Computed values

| formula | space group | case | functional | result |
|---|---|---|---|---|
| orthorhombic Y2Cu2O5 | Pmmn, No. 59 | - | r2SCAN+U | shear modulus 51 GPa; Young's modulus 134 GPa |
| tetragonal PmCu2BS4 | I-42m, No. 121 | - | DFT (r2SCAN) | lattice thermal conductivity along a at 300 K by the Boltzmann equation in r2SCAN 2.64 W/(m K); lattice thermal conductivity along b at 300 K by the Boltzmann equation in r2SCAN 2.64 W/(m K); lattice thermal conductivity along c at 300 K by the Boltzmann equation in r2SCAN 2.06 W/(m K); free path beyond which half of the heat is carried at 300 K by the Boltzmann equation in r2SCAN 43.1 nm; mean lattice thermal conductivity with one isotope of each element at 300 K by the Boltzmann equation in r2SCAN 2.45 W/(m K); share of the heat-carrying phonons' scattering that is by four-phonon collisions at 300 K by the Boltzmann equation in r2SCAN 15.5 % |
| tetragonal Hg3ZnS4 | I-42m, No. 121 | (1 0 1) surface plane | DFT (r2SCAN) | surface energy 0.35 J/m2 |
| orthorhombic RuZn5 | Immm, No. 71 | - | DFT (r2SCAN) | volume 13.6 Å³/atom |